Calculated properties

When the (100) face of CeTiGe in I4/mmm, tetragonal (4.0 Å thick film) is calculated with DFT-PBEsol, the mean distance to the nearest neighbour is 2.699 Å, the distance between the film's outermost nuclei is 2.294 Å and the shortest distance between two atoms is 2.562 Å. We ran DFT (r2SCAN) on the (11-20) face of BaPt3 in R-3m, rhombohedral (6.8 Å thick film) and found that its mean distance to the nearest neighbour is 2.703 Å, its distance between the film's outermost nuclei is 4.729 Å and its shortest distance between two atoms is 2.599 Å. We ran r²SCAN+D3(BJ) on a two-dimensional (2D) nanosheet of WV3Se8 in Cm, monoclinic (2L) and found that its mean distance to the nearest neighbour is 2.489 Å, its height between the outermost atoms is 9.593 Å and its mean spacing of the layers is 6.335 Å. We ran DFT (r2SCAN) on the (111) surface of Pd3Ag in Pm-3m (4.5 Å film) and found that its mean distance to the nearest neighbour is 2.746 Å, its distance between the film's outermost nuclei is 2.521 Å and its shortest distance between two atoms is 2.728 Å. When the (110) surface of half-Heusler ZrNiGe in F-43m (10.3 Å film) is calculated with DFT (r2SCAN), the mean distance to the nearest neighbour is 2.461 Å, the distance between the film's outermost nuclei is 8.277 Å and the shortest distance between two atoms is 2.408 Å. We ran DFT (r2SCAN) on the (110) face of rock-salt PbPo (9.3 Å thick film) and found that its mean distance to the nearest neighbour is 3.132 Å, its distance between the film's outermost nuclei is 7.553 Å and its shortest distance between two atoms is 3.125 Å. We ran DFT (r2SCAN) on the (110) surface of BaYIn2 in P4/mmm (5.5 Å film) and found that its mean distance to the nearest neighbour is 3.349 Å, its distance between the film's outermost nuclei is 3.595 Å and its shortest distance between two atoms is 3.217 Å. We ran DFT (r2SCAN) on the (110) face of La6Co2N in C2/m, monoclinic (7.5 Å thick film) and found that its mean distance to the nearest neighbour is 2.424 Å, its distance between the film's outermost nuclei is 5.792 Å and its shortest distance between two atoms is 2.233 Å.